Formula & Space group & Case & Method & Remark & Result \\
\hline
Au3Li & - & thin film exposing the (111) face, ≈9 Å thick, Au → Al substitution at the outermost Au sites & LDA & - & work function 4.26 eV \\
In8RuP6As3 & Cm & far pair & PBEsol & doubtful & E_int of the pair (< 0 for attraction) -0.151 eV \\
Zr2TaC3 & I4/mmm & (001) surface, 6.9 Å film & PBE & - & N(E) within ~0.2 eV of EF 0.282 states/eV per atom \\
AlCo4Fe3 & Im-3m & - & PBE & - & heat of formation -0.19 eV/atom \\